Fe<sub>2</sub>IrNi<sub>6</sub> (C2/m) | DFT (r2SCAN) | nearest-neighbour Fe–Ni distance: 2.46 angstrom | NN Ni–Ni separation: 2.46 angstrom | nearest-neighbour Fe–Ir distance: 2.53 angstrom
RbCaCuH4 (P21/m) | DFT (r2SCAN) | nearest-neighbour Cu–H distance: 1.61 angstrom | nearest-neighbour Ca–H distance: 2.38 angstrom | nearest-neighbour Rb–H distance: 2.82 angstrom
LaYCo10 (Pmmm) | DFT (r2SCAN) | NN Co–Co separation: 2.38 angstrom | nearest-neighbour Y–Co distance: 2.84 angstrom | nearest-neighbour La–Co distance: 2.92 angstrom
PtZn<sub>5</sub> (C2/m) | DFT (r2SCAN) | NN Zn–Zn separation: 2.69 angstrom | nearest-neighbour Pt–Zn distance: 2.70 angstrom
CuHgInTe<sub>3</sub> (Cm) | r2SCAN+rVV10 | nearest-neighbour Cu–Te distance: 2.56 angstrom | nearest-neighbour In–Te distance: 2.78 angstrom | nearest-neighbour Hg–Te distance: 2.79 angstrom
LuO<sub>6</sub>Ra<sub>2</sub>Re (Fm-3m) | DFT (r2SCAN) | nearest-neighbour Re–O distance: 1.98 angstrom | nearest-neighbour Lu–O distance: 2.22 angstrom | nearest-neighbour Ra–O distance: 2.97 angstrom
C<sub>10</sub>H<sub>18</sub>O<sub>2</sub> (P2<sub>1</sub>) | r2SCAN+rVV10 | nearest-neighbour H–O distance: 0.97 angstrom | nearest-neighbour C–H distance: 1.09 angstrom | nearest-neighbour C–O distance: 1.23 angstrom
Au<sub>2</sub>GeMg<sub>4</sub> (R-3m) | DFT (r2SCAN) | nearest-neighbour Mg–Au distance: 2.72 angstrom | nearest-neighbour Mg–Ge distance: 2.82 angstrom